DFT (r2SCAN) predicts that A15-type GeV₃ (-1.5% biaxial strain in the (001) plane) has a density of 7.144 g/cm^3, a mean nearest-neighbor separation of 2.399 angstrom, a d_min(Ge–first shell) of 2.621 angstrom, a longest Ge–X distance (X = first-shell neighbor) of 2.662 angstrom and a strain along the (001) plane normal of 1.458 %.
DFT (PBEsol) gives OsPb (P213) a density of 17.75 g/cm^3, a mean nearest-neighbor separation of 2.743 angstrom, a unit-cell parameter a of 5.298 angstrom and an average Pb-site bond length (4 nearest neighbors) of 2.743 angstrom.
DFT (PBEsol) predicts that rhombohedral C₄GeSn₅ (#160) has a density of 6.547 g/cm^3, a mean nearest-neighbor separation of 2.233 angstrom and an average distance from the Sn site to the atoms in its nearest-neighbour shell of 2.174 angstrom.
DFT (PBEsol) predicts that rock-salt NTi (-0.75% biaxial strain in the (001) plane) has a density of 5.587 g/cm^3, a mean nearest-neighbor separation of 2.087 angstrom, a d_min(Ti–first shell) of 2.087 angstrom, a longest Ti–X distance (X = first-shell neighbor) of 2.111 angstrom and a strain along the (001) plane normal of 0.351 %. Measurements on unstrained NTi (cubic, Fm-3m) find a density of 5.44 g/cm³ (theoretical (X-ray) density).
DFT (PBE) predicts that trigonal HfN₃RuZr (#164) has a density of 10.22 g/cm^3, a mean nearest-neighbor separation of 2.202 angstrom, a unit-cell parameter a of 3.257 angstrom, a cell length c of 14.61 angstrom and an average Ru-site bond length (6 nearest neighbors) of 2.163 angstrom.
DFT (LDA) predicts that rhombohedral MnSeTeZn (#166) (spins alternating (0001) planes) has a density of 7.082 g/cm^3 and a mean nearest-neighbor separation of 2.604 angstrom.
DFT (PBE) gives SnGe (R-3m) a density of 5.291 g/cm^3, a mean nearest-neighbor separation of 2.595 angstrom, a unit-cell parameter a of 4.396 angstrom, a cell length c of 21.53 angstrom and an average Sn-site bond length (4 nearest neighbors) of 2.740 angstrom.
rev-vdW-DF2 predicts that Ge2C3 (R3m) has a density of 5.298 g/cm^3, a mean nearest-neighbor separation of 1.807 angstrom, a unit-cell parameter a of 2.907 angstrom, a cell length c of 46.57 angstrom and an average distance from the Ge site to the atoms in its nearest-neighbour shell of 1.917 angstrom.